Crystal; Space group; Case; Functional; Remark; Effective mass of electrons [mₑ]
C5H5Cl3Ti; P21/m, #11; P = 1.5 GPa; r2SCAN+D3(BJ); doubtful: the cell may not be fully relaxed; 4.12
Na2 Nb1 O4 Tl1; I-42m, #121; (110) biaxial strain, ε = +2%; DFT-HSE06; -; 0.65
LiPbBr3; Pm-3m; -; WC; doubtful; 0.57
Ca1 H1 Hg1 P1; P63mc, #186; -; AK13; -; 0.31
ordered OsAsTe0.5Se0.5; P-1, #2; -; DFT-PBEsol; doubtful; 0.56
Al2 Ga2 N7 Sc3; R3m, #160; uniaxially strained by +2.4% along [11-20]; DFT-r2SCAN; doubtful; 0.46
Ga1 O4 V1; C2/m, #12; -; DFT-r2SCAN; doubtful; 1.82
C7H3F2N; P21/m, #11; P = 2 GPa; HSE06+D3(BJ); -; 1.97
C14H8S6; P21/c, #14; P = 2 GPa; vdW-DF-cx; -; 1.88
C18H10Cl2O2S2; P-1; -2.4% uniaxial strain along [100]; r2SCAN+D3(BJ); doubtful; 6.92
C24H14N2O2Se2; P21/c, #14; -; HSEsol; doubtful; 4.36
C6H6O7; P212121; at 2 GPa; r2SCAN+rVV10; doubtful; 4.70